amorphous Si3N4 surface with 4.3 NH2 nm⁻² and 4.3 NH nm⁻², MoCl5 adsorbed on a full inhibitor layer of CF3COOH (bound by CF3COOH + NH2* → C2O2F3* + NH3; 3.4 per nm²), lateral cell area: 1.16 nm² by transition-state theory on r2SCAN+rVV10 (remark: not checked against measurements; one patch of a glass that a learned potential made; the slab has a lower form; with estimated vibrations) => E_a(molecular desorption, 400 °C) in the Arrhenius rate law 0.56 eV, log10 A (s⁻¹), molecular desorption, 400 °C 16.5, log10(k_des/s⁻¹) for molecular desorption at 250 °C 11.2, log10(k_des/s⁻¹) for molecular desorption at 400 °C 12.4, log10(k_des/s⁻¹) for molecular desorption at 550 °C 13.1
OH-terminated amorphous SiO2 (4.1 OH nm⁻²), Mo(C6H6)2 adsorbed on a full inhibitor layer of acetic acid (bound by AcOH + OH* → C2H3O2* + H2O; 3.4 per nm²), less one molecule per cell,, lateral cell area: 1.45 nm² by transition-state theory on HSE06-D3(BJ)//r2SCAN+rVV10 (remark: not checked against measurements; a structure isn't fully relaxed; one patch of a glass that a learned potential made; the slab has a lower form; with estimated vibrations) => E_a(molecular desorption, 250 °C) in the Arrhenius rate law 0.46 eV, log10(k_des/s⁻¹) for molecular desorption at 150 °C 10.9, log10(k_des/s⁻¹) for molecular desorption at 250 °C 12.0, log10(k_des/s⁻¹) for molecular desorption at 350 °C 12.7
bare W(110), MoCl5 adsorbed on a full inhibitor layer of dichlorodimethylsilane (bound by SiMe2Cl2 → SiC2H6* + 2 Cl*; 2.0 per nm²), 1.48 nm² cell by transition-state theory on r2SCAN+rVV10 (remark: not checked against measurements; the inhibitors move aside, over an unknown barrier; with estimated vibrations) => E_a(molecular desorption, 400 °C) in the Arrhenius rate law 2.71 eV, log10 A (s⁻¹), molecular desorption, 400 °C 18.7, log10(k_des/s⁻¹) for molecular desorption at 250 °C -7.4, log10(k_des/s⁻¹) for molecular desorption at 400 °C -1.6, log10(k_des/s⁻¹) for molecular desorption at 550 °C 2.1
bare cobalt(0001), MoO2Cl2 adsorbed, lateral cell area: 0.84 nm² by transition-state theory on optB88-vdW//r2SCAN+rVV10 (remark: not checked against measurements) => E_a(molecular desorption, 250 °C) in the Arrhenius rate law 2.14 eV, log10(k_des/s⁻¹) for molecular desorption at 150 °C -7.9, log10(k_des/s⁻¹) for molecular desorption at 250 °C -3.0, log10(k_des/s⁻¹) for molecular desorption at 350 °C 0.3, log10(k_des/s⁻¹) for molecular desorption at 450 °C 2.6
bare Mo(110), Mo(C6H6)2 adsorbed on a full inhibitor layer of (dimethylamino)trimethylsilane (bound by SiMe3(NMe2) → SiC5H14N* + ½ H2; 2.0 per nm²), less one molecule per cell,, 1.54 nm² cell by transition-state theory on r2SCAN+rVV10 (remark: not checked against measurements; a structure isn't fully relaxed; with estimated vibrations) => E_a(molecular desorption, 250 °C) in the Arrhenius rate law 3.29 eV, log10 A (s⁻¹), molecular desorption, 250 °C 17.8, log10(k_des/s⁻¹) for molecular desorption at 150 °C -21.5, log10(k_des/s⁻¹) for molecular desorption at 250 °C -14.0, log10(k_des/s⁻¹) for molecular desorption at 350 °C -8.9
bare ruthenium(0001), bis(ethylcyclopentadienyl)ruthenium adsorbed on a full inhibitor layer of CF3COOH (bound by CF3COOH → C2O2F3* + ½ H2; 6.3 per nm²), less one molecule per cell,, lateral cell area: 1.57 nm² by transition-state theory on optB88-vdW//r2SCAN+rVV10 (remark: not checked against measurements; the inhibitors move aside, over an unknown barrier; with estimated vibrations) => E_a(molecular desorption, 250 °C) in the Arrhenius rate law 1.09 eV, log10(k_des/s⁻¹) for molecular desorption at 150 °C 5.3, log10(k_des/s⁻¹) for molecular desorption at 250 °C 7.8, log10(k_des/s⁻¹) for molecular desorption at 350 °C 9.4
OH-terminated amorphous Al2O3 (7.2 OH nm⁻²), MoO2Cl2 adsorbed on a full inhibitor layer of butyl(dimethylamino)dimethylsilane (bound by SiMe2(nBu)(NMe2) + H* → SiC6H15* + C2H7N; 2.7 per nm²), less one molecule per cell,, lateral cell area: 1.11 nm² by transition-state theory on r2SCAN+rVV10 (remark: not checked against measurements; one patch of a glass that a learned potential made; the reference layer relaxed to a lower form; the slab has a lower form; with estimated vibrations) => E_a(molecular desorption, 400 °C) in the Arrhenius rate law 1.00 eV, log10 A (s⁻¹), molecular desorption, 400 °C 18.3, log10(k_des/s⁻¹) for molecular desorption at 250 °C 8.6, log10(k_des/s⁻¹) for molecular desorption at 400 °C 10.8, log10(k_des/s⁻¹) for molecular desorption at 550 °C 12.2
pristine (110) surface of NiAl, MoO2Cl2 adsorbed, lateral cell area: 0.92 nm² by transition-state theory on r2SCAN+rVV10 (remark: not checked against measurements; a structure isn't fully relaxed) => E_a(molecular desorption, 250 °C) in the Arrhenius rate law 2.59 eV, log10 A (s⁻¹), molecular desorption, 250 °C 18.5, log10(k_des/s⁻¹) for molecular desorption at 150 °C -12.3, log10(k_des/s⁻¹) for molecular desorption at 250 °C -6.4, log10(k_des/s⁻¹) for molecular desorption at 350 °C -2.4, log10(k_des/s⁻¹) for molecular desorption at 450 °C 0.4
pristine (100) surface of TiN, bis(ethylcyclopentadienyl)ruthenium adsorbed on a full inhibitor layer of 1,2,4-triazole (bound by triazole → C2H2N3* + ½ H2; 5.6 per nm²), less one molecule per cell,, lateral cell area: 1.78 nm² by transition-state theory on optB88-vdW//r2SCAN+rVV10 (remark: not checked against measurements; with estimated vibrations) => E_a(molecular desorption, 250 °C) in the Arrhenius rate law 1.05 eV, log10(k_des/s⁻¹) for molecular desorption at 150 °C 5.7, log10(k_des/s⁻¹) for molecular desorption at 250 °C 8.1, log10(k_des/s⁻¹) for molecular desorption at 350 °C 9.7
amorphous HfO2 with 6.7 OH per nm², tetrakis(tert-butoxo)hafnium adsorbed on a full inhibitor layer of butanethiol (bound by BuSH + OH* → C4H9S* + H2O; 3.3 per nm²), less one molecule per cell,, 1.19 nm² cell by transition-state theory on optB88-vdW//r2SCAN+rVV10 (remark: not checked against measurements; crowded by its periodic images; one patch of a glass that a learned potential made; with estimated vibrations) => E_a(molecular desorption, 250 °C) in the Arrhenius rate law 1.32 eV, log10(k_des/s⁻¹) for molecular desorption at 150 °C 5.1, log10(k_des/s⁻¹) for molecular desorption at 250 °C 8.1, log10(k_des/s⁻¹) for molecular desorption at 350 °C 10.2
wurtzite CoO(0001) with 5.7 bridging OH per nm² (a model of cobalt's native oxide), bis(ethylcyclopentadienyl)ruthenium adsorbed on a full inhibitor layer of aniline (bound by aniline + OH* → C6H6N* + H2O; 3.6 per nm²), less one molecule per cell,, 1.40 nm² cell by transition-state theory on optB88-vdW//r2SCAN+rVV10 (remark: not checked against measurements; the reference layer relaxed to a lower form; this method nearly closes the oxide's gap; with estimated vibrations) => E_a(molecular desorption, 250 °C) in the Arrhenius rate law 1.26 eV, log10(k_des/s⁻¹) for molecular desorption at 150 °C 3.2, log10(k_des/s⁻¹) for molecular desorption at 250 °C 6.1, log10(k_des/s⁻¹) for molecular desorption at 350 °C 8.0
clean C54-TiSi2(001), MoCl5 adsorbed on a full inhibitor layer of aniline (bound by aniline → C6H6N* + H*; 4.5 per nm²), less one molecule per cell,, lateral cell area: 1.57 nm² by transition-state theory on optB88-vdW//r2SCAN+rVV10 (remark: not checked against measurements; the slab has a lower form; with estimated vibrations) => E_a(molecular desorption, 400 °C) in the Arrhenius rate law 2.14 eV, log10(k_des/s⁻¹) for molecular desorption at 250 °C -1.3, log10(k_des/s⁻¹) for molecular desorption at 400 °C 3.3, log10(k_des/s⁻¹) for molecular desorption at 550 °C 6.2
hydroxylated (0001) surface of wurtzite ZnO with 5.6 bridging OH groups per nm², (dimethylamino)trimethylsilane adsorbed, lateral cell area: 1.08 nm² by transition-state theory on r2SCAN+rVV10 (remark: not checked against measurements; includes a rearrangement of the surface; the polar slab has an unscreened field) => E_a(molecular desorption, 250 °C) in the Arrhenius rate law 0.89 eV, log10 A (s⁻¹), molecular desorption, 250 °C 19.0, log10(k_des/s⁻¹) for molecular desorption at 150 °C 8.4, log10(k_des/s⁻¹) for molecular desorption at 250 °C 10.4, log10(k_des/s⁻¹) for molecular desorption at 350 °C 11.8, log10(k_des/s⁻¹) for molecular desorption at 450 °C 12.8
buckled-dimer p(2×2) phase of the clean Si0.5Ge0.5 (100) face, B2H6 adsorbed, lateral cell area: 1.22 nm² by transition-state theory on optB88-vdW//r2SCAN+rVV10 (remark: not checked against measurements; one random arrangement of the alloy) => E_a(molecular desorption, 250 °C) in the Arrhenius rate law 0.33 eV, log10(k_des/s⁻¹) for molecular desorption at 150 °C 11.4, log10(k_des/s⁻¹) for molecular desorption at 250 °C 12.2, log10(k_des/s⁻¹) for molecular desorption at 350 °C 12.7, log10(k_des/s⁻¹) for molecular desorption at 450 °C 13.0
OH-terminated amorphous TiO2 (4.1 OH nm⁻²), MoCl5 adsorbed on a full inhibitor layer of butanethiol (bound by BuSH + OH* → C4H9S* + H2O; 2.7 per nm²), less one molecule per cell,, lateral cell area: 1.46 nm² by transition-state theory on r2SCAN+rVV10 (remark: not checked against measurements; one patch of a glass that a learned potential made; with estimated vibrations) => E_a(molecular desorption, 400 °C) in the Arrhenius rate law 1.73 eV, log10 A (s⁻¹), molecular desorption, 400 °C 18.6, log10(k_des/s⁻¹) for molecular desorption at 250 °C 1.9, log10(k_des/s⁻¹) for molecular desorption at 400 °C 5.6, log10(k_des/s⁻¹) for molecular desorption at 550 °C 8.0
NH2/NH3-terminated AlN(0001), with NH2 on 3/4 and NH3 on 1/4 of the topmost Al atoms, dicarbonyl(cyclopentadienyl)(ethyl)ruthenium adsorbed, lateral cell area: 1.00 nm² by transition-state theory on r2SCAN+rVV10 (remark: not checked against measurements; the polar slab has an unscreened field) => E_a(molecular desorption, 250 °C) in the Arrhenius rate law 0.54 eV, log10 A (s⁻¹), molecular desorption, 250 °C 17.7, log10(k_des/s⁻¹) for molecular desorption at 150 °C 11.2, log10(k_des/s⁻¹) for molecular desorption at 250 °C 12.5